Simulation summary

Ti5Mn4Co [P4/mmm], (110) surface, 8.3 Å film
functional: PBEsol
γ_surf: 2.70 J m⁻²

tetragonal STO [I4/mcm, tetragonal]
functional: MACE-MPA-0 (machine-learned potential)
E_form: -3.30 eV atom⁻¹
measured: SrTiO3 (Pm-3m): formation enthalpy = -1680.7 kJ/mol (298 K)

Ba6IrPt [R-3, rhombohedral], (10-10) slab, d_slab = 11.0 Å
functional: r2SCAN
γ_surf: 0.33 J m⁻²

InGa3BP5 [R3m, rhombohedral]
functional: HISS
computed minimum direct energy gap: 1.232 eV
direction-averaged hole mass m_h (harmonic mean): 0.301 mₑ

ordered CaIrGa0.5Al0.5 [C2/c, monoclinic], (001) slab, d_slab = 6.2 Å
functional: PBEsol
WF: 3.75 eV

WIrCo2 [Cmcm]
functional: optB88-vdW
electronic density of states near the Fermi level (within about 0.2 eV): 0.833 states/eV per atom
near-E_F spin polarization: 6.88 %
largest atomic spin magnetic moment: 0.337 Bohr magnetons

Nb4CrN5 [I4/m, tetragonal]
functional: PBEsol
lowest optical phonon frequency at Γ (imaginary shown as negative): 100.2 cm⁻¹

Nb8Ir [I4/mmm, tetragonal], (110) slab, d_slab = 13.7 Å
functional: HSE06
WF: 4.61 eV

CrN (chromium nitride) [I4/m, tetragonal]
functional: PBEsol+DMFT
highest long-lived on-site d-electron moment in the paramagnetic (PM) phase: 0.341 Bohr magnetons
largest instantaneous d-shell magnetic moment: 1.926 Bohr magnetons
quasi-particle mass in units of the bare band mass: 1.402

ordered Mg0.875Zn0.125Se0.125Te0.875 [Pmm2, orthorhombic]
functional: r2SCAN+D3(BJ)-ATM
m_e*: 0.21 mₑ

Hf2TiSe3Te3 [P3m1, trigonal], neutral tellurium vacancy (site 1 of 3), 36-atom supercell, referenced to the pure elements
functional: rVV10
energy of formation: 2.88 eV

SrCrF6 [R-3m, rhombohedral], (11-20) slab, d_slab = 10.7 Å
functional: vdW-DF2
WF: 7.40 eV

Ta2VO6 [C2/m, monoclinic], neutral tantalum vacancy, supercell of 36 atoms
functional: r2SCAN+D3(BJ)
total magnetization of the cell: 7 Bohr magnetons
largest atomic spin magnetic moment: 1.626 Bohr magnetons

β2-Na2ThF6, (10-10) slab, d_slab = 5.2 Å
functional: r2SCAN
γ_surf: 0.37 J m⁻²

CaNiSi3 [I4mm, tetragonal], neutral calcium vacancy, supercell of 25 atoms
functional: MS-B86bl
electronic density of states near the Fermi level (within about 0.4 eV): 0.312 states/eV per atom

SrBe2PAs [I4mm]
functional: LDA
remark: doubtful: it includes the strain energy of another functional's geometry
E_form: -0.68 eV atom⁻¹

ZrTa2C [Cmmm, orthorhombic], (100) slab, d_slab = 4.8 Å
functional: PBEsol+SOC
WF: 4.34 eV

NiCl2 (nickel(II) chloride) [P63mc, hexagonal], nanosheet, number of layers: 2
functional: r2SCAN+rVV10
ionization potential (IP): 7.26 eV

Ti3CAs [Cmcm]
functional: PBEsol+DMFT
highest long-lived on-site d-electron moment in the paramagnetic (PM) phase: 0.093 Bohr magnetons
largest instantaneous d-shell magnetic moment: 1.602 Bohr magnetons
quasi-particle mass in units of the bare band mass: 1.142

B2NP [Pmn21], (100) surface, 10.0 Å film
functional: HSE06
computed E_gap: 2.06 eV

CaIrInGa2Al [Pmma]
functional: PBEsol
elastic-constant Debye temperature T_D: 302.1 K

Co2InAg3Cu4 [Amm2, orthorhombic]
functional: HSE06
computed E_gap: 0.00 eV

Zn3Mo2O9 [P21/m, monoclinic], bismuth incorporated on the zinc sublattice (site 2 of 3), 1 out of 6
functional: LDA+U
remark: doubtful: differences from other cells or methods may come from unequal k-meshes, smearings or other settings
largest atomic spin magnetic moment: 0.364 Bohr magnetons

LiCaBi [Pnma, orthorhombic], (100) slab, d_slab = 11.5 Å
functional: PBEsol
computed minimum direct energy gap: 0.425 eV

Mg2CdHgSe4 [I-42m], Sb substituting for Mg, 25% Sb
functional: HSE06
remark: doubtful: the cells may differ in a second way, such as a distortion that only some of them made, so their differences needn't come from the stated change
computed largest gap near E_F: 0.745 eV

ordered Sn0.75Ge0.25O2 [Immm, orthorhombic], neutral germanium-on-tin antisite (site 1 of 2), supercell of 24 atoms
functional: HSE06
computed largest gap near E_F: 2.401 eV
computed E_LUMO − E_HOMO: 2.401 eV

MgYSc4 [P4/mmm], (101) surface, 9.6 Å film
functional: HSE03
electronic density of states near the Fermi level (within about 0.2 eV): 1.253 states/eV per atom

Li2ZnSi [P63/mmc]
functional: r2SCAN
computed E_gap: 0.00 eV

PdCu3Ag5 [Imm2, orthorhombic]
functional: optB86b-vdW
remark: doubtful: it includes the strain energy of another functional's geometry
enthalpy of mixing ΔH_mix from the I4/mmm end members PdCu8 and PdAg8: 68.67 meV atom⁻¹

UWO4F4, nanosheet
functional: PBEsol
CBM depth below vacuum: 7.91 eV

CdZnTe2 [P1]
functional: r2SCAN+SOC
computed largest gap near E_F: 1.132 eV
computed E_LUMO − E_HOMO: 1.132 eV

TiNb7 [I4/mmm], (100) surface, 11.5 Å film
functional: r2SCAN
electronic density of states near the Fermi level (within about 0.2 eV): 1.451 states/eV per atom